DFT results

[DD-PBE0 on HSE06 geometries] beta-Si3N4 (P63/m), P on Si's site next to Ti on Si's site, charge -2, spin 1/2, about C1 symmetry: net spin on all the N atoms = 0.09 electrons, net spin on all the P atoms = 0.01 electrons, net spin on all the Si atoms = 0.05 electrons, net spin on all the Ti atoms = 0.84 electrons